| Compound | Case | Theory | Remark | Effective correlation energy U [eV] |
|---|---|---|---|---|
| molecular O2 trapped interstitially in an amorphous In/Ga/Zn oxide, In:Ga:Zn = 1:4:1 | void-edge site that at charge 0 holds triplet O2 bound end-on to Zn, O–Zn = 2.44 Å, distal O not bonded to a metal | HISS | a learned potential made the glass; not checked against measurements, and a related check on crystals missed; one site in one model | -0.66 |